Simulation summary

PET-MAD-S 1.6 (machine-learned potential) gives Mg4LaAl3 (P4/mmm) (-2% biaxial strain in the (100) plane) an energy relative to the unstrained structure of 5.255 meV atom⁻¹ and a half-trace of the in-plane stress tensor (compression negative) of -1.879 GPa.

BEEF-vdW predicts that Cu4BeZnGe2Se6Te2 (Pm) (+1.6% biaxial strain in the (001) plane, other dimensions held) has an energy relative to the unstrained structure of 4.340 meV atom⁻¹ and a half-trace of the in-plane stress tensor (compression negative) of 1.830 GPa.

MACE-MPA-0 (machine-learned potential) gives AlNi (C2/m) (-3% biaxial strain in the (001) plane) an energy relative to the unstrained structure of 20.35 meV atom⁻¹ and a half-trace of the in-plane stress tensor (compression negative) of -8.360 GPa.

r2SCAN+rVV10 predicts that C5H8F4N2O (C2/c) (-0.75% biaxial strain in the (001) plane) has an energy relative to the unstrained structure of 0.080 meV atom⁻¹ and a half-trace of the in-plane stress tensor (compression negative) of -0.231 GPa.

PET-OMat-S (machine-learned potential) gives hexagonal lanthanum oxide (P-3m1) (+1% biaxial strain in the (11-20) plane) an energy relative to the unstrained structure of 1.498 meV atom⁻¹ and a half-trace of the in-plane stress tensor (compression negative) of 1.417 GPa.

PET-OMAD-S (machine-learned potential) gives ordered In0.75Ga0.25Te0.75Se0.25 (Cm) (-0.75% uniaxial strain along [010]) an energy relative to the unstrained structure of 0.244 meV atom⁻¹ and a longitudinal stress in uniaxial tension (+) or compression (−) of -0.375 GPa.

PET-OMat-S (machine-learned potential) gives ordered CdHf0.5Ti0.5O3 (R3) (+3% uniaxial strain along [0001], other dimensions held) an energy relative to the unstrained structure of 6.255 meV atom⁻¹ and a longitudinal stress in uniaxial tension (+) or compression (−) of 5.062 GPa.

EAM (force field) gives Ta7W (Cmmm) (+1% uniaxial strain along [100]) an energy relative to the unstrained structure of 0.843 meV atom⁻¹ and a longitudinal stress in uniaxial tension (+) or compression (−) of 1.537 GPa.

PET-MAD-S 1.6+D3(BJ) (machine-learned potential) gives W3S2Se4 (P3m1) (+1.5% uniaxial strain along [11-20], other dimensions held) an energy relative to the unstrained structure of 2.825 meV atom⁻¹ and a longitudinal stress in uniaxial tension (+) or compression (−) of 2.940 GPa.

SevenNet-0 (machine-learned potential) gives Ba2UMnS6 (Fm-3m) (+0.5% uniaxial strain along [110]) an energy relative to the unstrained structure of 0.111 meV atom⁻¹ and a longitudinal stress in uniaxial tension (+) or compression (−) of 0.282 GPa.

MACE-MPA-0 (machine-learned potential) gives Cu2CdGeS2Te2 (Ama2) (+1.6% biaxial strain in the (100) plane) an energy relative to the unstrained structure of 3.157 meV atom⁻¹ and a half-trace of the in-plane stress tensor (compression negative) of 1.267 GPa.

PET-MAD-S 1.6 (machine-learned potential) gives Ti4GeC2P (P-6m2) (-1% uniaxial strain along [11-20]) an energy relative to the unstrained structure of 0.905 meV atom⁻¹ and a longitudinal stress in uniaxial tension (+) or compression (−) of -2.218 GPa.

rev-vdW-DF2 predicts that GeI3 (R-3) (-3% biaxial strain in the (10-10) plane) has an energy relative to the unstrained structure of 4.831 meV atom⁻¹ and a half-trace of the in-plane stress tensor (compression negative) of -0.642 GPa.

PET-OMat-S (machine-learned potential) gives WAl8 (I4/mmm) (-1% biaxial strain in the (001) plane) an energy relative to the unstrained structure of 1.493 meV atom⁻¹ and a half-trace of the in-plane stress tensor (compression negative) of -1.506 GPa.

DFT-PBEsol predicts that Cu4AlGa2BS8 (C2) (-1.5% biaxial strain in the (001) plane) (remark: doubtful: two programs disagree under PBEsol) has an energy relative to the unstrained structure of 4.367 meV atom⁻¹.

DFT-PBEsol gives Pb5S2SeTe2 (I4mm) (+3% biaxial strain in the (110) plane) an energy relative to the unstrained structure of 14.36 meV atom⁻¹ and a half-trace of the in-plane stress tensor (compression negative) of 2.393 GPa.

rigid-ion Morse (force field) gives 2H delafossite copper aluminum oxide (+1.5% biaxial strain in the (10-10) plane) an energy relative to the unstrained structure of 7.038 meV atom⁻¹ and a half-trace of the in-plane stress tensor (compression negative) of 7.358 GPa.

MACE-MPA-0 (machine-learned potential) predicts that BaCuSO (Pmmm) (+1.5% uniaxial strain along [001], other dimensions held) has an energy relative to the unstrained structure of 1.665 meV atom⁻¹ and a longitudinal stress in uniaxial tension (+) or compression (−) of 1.681 GPa.

DFT-r2SCAN gives ordered Ge0.8Si0.2C (Cm) (+0.5% uniaxial strain along [010]) an energy relative to the unstrained structure of 0.158 meV atom⁻¹ and a longitudinal stress in uniaxial tension (+) or compression (−) of 0.955 GPa.

HISS predicts that W2MoCo3 (Pmm2) (+1.2% biaxial strain in the (010) plane) has an energy relative to the unstrained structure of 4.003 meV atom⁻¹ and a half-trace of the in-plane stress tensor (compression negative) of 3.665 GPa.

DFT-r2SCAN predicts that Ba3FeTa2O9 (P-3m1) (-3% biaxial strain in the (0001) plane) (remark: doubtful) has an energy relative to the unstrained structure of 25.76 meV atom⁻¹.

DFT-PBEsol predicts that Au2CuSn4 (C2/m) (+1.5% biaxial strain in the (010) plane) (remark: doubtful) has an energy relative to the unstrained structure of 3.113 meV atom⁻¹.

PET-MAD-S 1.6+D3(BJ) (machine-learned potential) predicts that ZrSnPtS6 (P3m1) (+0.5% biaxial strain in the (0001) plane) has an energy relative to the unstrained structure of 0.592 meV atom⁻¹ and a half-trace of the in-plane stress tensor (compression negative) of 0.890 GPa.

DFT-PBEsol predicts that Cd3Hg2S3Te2 (I-4m2) (+2.4% uniaxial strain along [001]) has an energy relative to the unstrained structure of 1.187 meV atom⁻¹ and a longitudinal stress in uniaxial tension (+) or compression (−) of 0.605 GPa.